{"compound": "amorphous Ta2O5 with 4.7×10¹⁴ OH/cm²", "system": "reaction HfCp2Me2 → Hf(C5H5)2Me* + Me* (HfCp2Me2 = bis(cyclopentadienyl)dimethylhafnium), 1.27 nm² cell", "method": "r2SCAN+rVV10", "remark": "one patch of a glass that a learned potential made; the slab has a lower form", "dTS(Hf–O) of the bond formed in the reaction [angstrom]": 2.83, "dTS(C–Ta) of the bond formed in the reaction [angstrom]": 3.45, "dTS(Hf–C) of the bond cleaved in the reaction [angstrom]": 2.29, "lower bound on the magnitude of the imaginary vibrational frequency at the transition state [cm-1]": 34}
{"compound": "Hf0.5Zr0.5O2 in the antipolar Pbca phase with Ge substituting on 6.25% of cation sites and uncompensated V_O on 1.56% of O sites", "system": "stress-free, one quasi-random Hf15Zr15Ge2O63 cell", "method": "r2SCAN+rVV10", "remark": "not checked against measurements", "total energy relative to the ferroelectric orthorhombic phase (Pca21) [meV per formula unit]": -9.2}
{"compound": "hydrogenated amorphous silicon carbide (SiC:H) with 42% H (modelled as Si40C44H60)", "system": "reaction Si-Si + HF → Si-F + H-Si of one molecule with one Si-Si bond, at one 2.4 Å bond picked as typical, with the attacked Si bonded to 1 H, 1 C and 2 Si, and the leaving Si to 3 C and 1 Si at angles of 89°, 111° and 119° to the bond, in the product", "method": "r2SCAN+rVV10", "remark": "the glass is a bond-switching model", "interatomic distance between the attacked and leaving silicon atoms [angstrom]": 3.39, "distance between the attacked Si and the F of the molecule [angstrom]": 1.63, "distance of the transferred hydrogen atom from the molecule's fluorine atom [angstrom]": 2.21, "distance of the transferred hydrogen atom from the leaving silicon atom [angstrom]": 1.50}
{"compound": "Y3In5", "space_group": "Cmcm", "system": "r2SCAN structure, axes b < a < c", "method": "DFT (PBEsol)", "product of bulk resistivity and electron mean free path for current along a, with constant mean free path [×10⁻¹⁶ Ω m²]": 20.9, "product of bulk resistivity and electron mean free path for current along b, with constant mean free path [×10⁻¹⁶ Ω m²]": 30.3, "resistivity–mean free path product for transport along c, constant-λ approximation [×10⁻¹⁶ Ω m²]": 20.9, "product of bulk resistivity and electron mean free path ρ0λ (constant λ, conductivity averaged over directions) [×10⁻¹⁶ Ω m²]": 23.3}
{"compound": "beta-silicon carbide", "system": "substitutional Co on the C site (Co_C), charge +1, Co relaxed off the site, like an interstitial beside a vacancy, no free-carrier scattering, 1e20 defects/cm³, 300 K, relaxation-time approximation", "method": "HSE06 (partly with r2SCAN force constants) + T-matrix and Boltzmann transport", "remark": "the same calculation in r2SCAN missed its lab check on dopants that give free carriers; the defect's scattering is probably a little low; may not be converged in the phonon mesh; from a small supercell, whose images affect the defect strongly; rough, as a distortion around the defect is nearly unstable", "frequency below which phonons carry 50% of the heat [THz]": 2.6, "phonon MFP at 50% thermal conductivity accumulation [nm]": 430}
{"compound": "the 180° domain wall on (11-20) in wurtzite Al0.167Sc0.417Ga0.417N", "system": "the armchair inversion boundary, one random arrangement of 240 sites", "method": "r2SCAN+rVV10", "a (single domain) [angstrom]": 3.328, "unit-cell parameter c in the single-domain state [angstrom]": 5.114}
{"compound": "an isolated pair of neutral I and Ba atoms", "system": "lowest electronic state found, relative to the separate atoms", "method": "scalar-relativistic MP2", "remark": "not checked against measurements; less sure, as one determinant describes the pair poorly", "interaction potential at an internuclear distance of 0.8 Å [eV]": 818.1}
{"compound": "amorphous HfO2 with 6.7×10¹⁴ OH/cm²", "system": "reaction Hf(NMe2)4 → HfC8H24N4(H)* (in which the surface's O-H bond parts, with what it took from the surface in brackets; Hf(NMe2)4 = tetrakis(dimethylamido)hafnium) at a full inhibitor layer of (diethylamino)trimethylsilane (bound by SiMe3(NEt2) + H* → SiC3H9* + C4H11N; 2.5 per nm²), less one molecule per cell,, 1.19 nm² cell", "method": "r2SCAN+rVV10", "remark": "one patch of a glass that a learned potential made", "Bader charge of the reacting O atom at the transition state [e]": -1.32, "Bader charge of the reacting H atom at the transition state [e]": 0.58, "Bader charge of the reacting N atom at the transition state [e]": -1.24}
{"compound": "F-terminated β-Ga2O3(010) (11.6 F/nm²)", "system": "ligand transfer F* + SiCl4 → Cl* + SiFCl3, which hands Cl to a top Ga atom (originally bonded to 3 F and 2 O), 1.37 nm² cell", "method": "HSE06-D3(BJ)//r2SCAN+rVV10", "remark": "r2SCAN+rVV10 missed its lab check on barriers; includes a rearrangement after desorption; the surface is metastable, as it has a lower form", "maximum energy climb along the path through desorption, from any state to a later one [eV]": 0.42}
{"compound": "InGaZnO4 in a low-density amorphous state at 5.24 g/cm³", "system": "O atom (bonded to 2 Ga and 1 Zn at 1.81 to 2.00 Å), defect-free, quenched sample 8", "method": "DFT (r2SCAN)", "remark": "such values missed their lab check; a learned potential made the glass", "¹⁷O NMR quadrupolar coupling parameter C_Q [MHz]": 5.33, "asymmetry parameter η of the electric field gradient tensor": 0.64}
{"compound": "a regular Si-O bond near the interface of HfO2/SiO2 on Si(001)", "system": "1.7 Å into the amorphous SiO2 from interface 1, the upper (001) face of Si against SiO2, total charge 0, reaction: among the atoms of Si-O + H2, a step that breaks Hf-H and H-H and forms O-H and Si-H", "method": "r2SCAN+rVV10", "remark": "one path at one site in one model; a more direct path may be much lower; not checked against measurements", "ETS − E(site⁰) − E(H2, gas) [eV]": 2.63}
{"compound": "gaseous InCl2(NEtMe)", "system": "name: dichloro(ethylmethylamido)indium", "method": "binary-encounter-Bethe (BEB) theory on Hartree-Fock orbitals with an ωB97M-V threshold", "remark": "not checked against measurements", "maximum total EI cross section [Å²]": 19.7, "energy of the electron-impact ionisation cross-section maximum [eV]": 76}
{"compound": "surface step HCOOH* + Cl* → HCOO* + HCl* on the (211) face of rhodium", "method": "rev-vdW-DF2", "remark": "this method missed its lab check; freeing the products takes more than this barrier; a reactant or product has no intact minimum", "ETS − EIS, with the reactants adsorbed separately as the initial state [eV]": 0.89}
{"compound": "dried amorphous SiO2 substrate with exposed, strained silicon sites and 1.4 × 10¹⁴ free OH groups per cm²", "system": "C atom (bonded to 2 H, C and N; one of 2 alike) of intact adsorbed trimethyl(pyrrolidino)silane, coverage 0.69 per nm²", "method": "PBEsol ΔSCF on r2SCAN+rVV10 geometries", "remark": "not checked against measurements; one small patch, and a learned potential made the glass; the surface is metastable, as it has a lower form", "core-level C 1s binding-energy shift (relative to C bonded to 2 H, N and C in gaseous SiMe3(NC4H8)) [eV]": 0.73}
{"compound": "RuCl3 adsorbed on Al-terminated RuAl(100)", "method": "detailed balance with unit sticking on RPBE//rev-vdW-DF2", "remark": "the same calculation in rev-vdW-DF2 missed its lab check on binding energies; a bond is so stretched that an adsorbate may be little more than its pieces; some starts fell apart, so it may be short-lived", "common logarithm of the desorption rate coefficient k_des in s⁻¹ at 200 °C": -31.4, "common logarithm of the desorption rate coefficient k_des in s⁻¹ at 300 °C": -22.8, "common logarithm of the desorption rate coefficient k_des in s⁻¹ at 400 °C": -16.8}
{"compound": "MgNi2Sn", "space_group": "#225", "method": "TASK", "remark": "not checked against measurements", "total Fermi surface area, summed over both spins [Å⁻²]": 37.1, "average Fermi velocity [×10⁵ m/s]": 7.47, "density of states at the Fermi level [states/(eV atom)]": 0.452}